{"formula": "Zr5Au4Co", "sg": "P4/mmm", "case": "on the lattice of Zr5Rh4Co", "xc": "PBEsol", "DOS within ~0.2 eV of EF [states/eV per atom]": 1.016}
{"formula": "Cr2Ir", "sg": "Cmcm", "case": "+3% biaxial strain in the (001) plane", "xc": "r²SCAN", "remark": "doubtful: the average over energy may be far from the value at the Fermi level itself, and can even change the other way", "DOS within ~0.2 eV of EF [states/eV per atom]": 1.082}
{"formula": "AgCeCu2", "sg": "P63/mmc", "xc": "r²SCAN", "remark": "doubtful: the average over energy may be far from the value at the Fermi level itself, and can even change the other way", "DOS within ~0.2 eV of EF [states/eV per atom]": 2.085}
{"formula": "SrIrGe3", "sg": "I4mm, #107", "case": "uniaxial strain ε = -0.75% along [110]", "xc": "r²SCAN", "DOS within ~0.2 eV of EF [states/eV per atom]": 0.324, "strain energy Es [meV per atom]": 0.456, "uniaxial stress (tension positive) [GPa]": -0.860}
{"formula": "Pd3Sn", "sg": "Fm-3m, #225", "case": "cell parameters taken from Ni3Sn", "xc": "PBEsol", "DOS within ~0.2 eV of EF [states/eV per atom]": 0.324, "mean magnitude of the group velocity on the Fermi surface [10⁵ m/s]": 10.09, "c11 [GPa]": 504.1, "c12 [GPa]": 534.3, "c44 [GPa]": 246.5}
{"formula": "B20 CrGe", "sg": "P213, #198", "xc": "v2-sregTM", "DOS within ~0.2 eV of EF [states/eV per atom]": 0.841, "spin polarization P close to the Fermi level [%]": 42.26, "highest spin magnetic moment among all atomic sites [μ_B]": 1.140}
{"formula": "MgCoIrSn", "sg": "F-43m, #216", "case": "cell parameters taken from MgRuIrSn", "xc": "WC", "DOS within ~0.2 eV of EF [states/eV per atom]": 0.484, "mean magnitude of the group velocity on the Fermi surface [10⁵ m/s]": 4.171, "spin polarization P close to the Fermi level [%]": 44.19, "highest spin magnetic moment among all atomic sites [μ_B]": 0.484}
{"formula": "V2NbGe2", "sg": "P4/mbm, #127", "xc": "r²SCAN", "DOS within ~0.2 eV of EF [states/eV per atom]": 0.797}
{"formula": "Sr4Ag3Sn", "sg": "Pmm2, #25", "case": "biaxially strained by +1% in the (001) plane", "xc": "TM", "DOS within ~0.2 eV of EF [states/eV per atom]": 0.723}
{"formula": "Ca2MnBiO6", "sg": "C2/m, #12", "case": "uniaxial strain ε = -1.6% along [010]", "xc": "PBEsol", "DOS within ~0.2 eV of EF [states/eV per atom]": 0.308, "spin polarization P close to the Fermi level [%]": 29.99, "highest spin magnetic moment among all atomic sites [μ_B]": 2.602, "strain energy Es [meV per atom]": 1.878, "uniaxial stress (tension positive) [GPa]": -2.820}
{"formula": "V3Pt", "sg": "Pm-3m, #221", "xc": "LDA", "DOS within ~0.2 eV of EF [states/eV per atom]": 1.565, "mean magnitude of the group velocity on the Fermi surface [10⁵ m/s]": 2.773}
{"formula": "YPt2Sn", "sg": "P63/mmc", "case": "+1.5% uniaxial strain along [1-100]", "xc": "MS-PBEl", "DOS within ~0.2 eV of EF [states/eV per atom]": 0.439}